DFT results

KLaO6Ti2 [No. 38] / PBEsol / longest distance from Ti to its first shell of neighbours 1.999 Å
CaSrTi2O6 [Amm2], -2% biaxial strain in the (001) plane / r²SCAN / longest distance from Ti to its first shell of neighbours 2.050 Å / strain normal to the (001) plane 1.538 %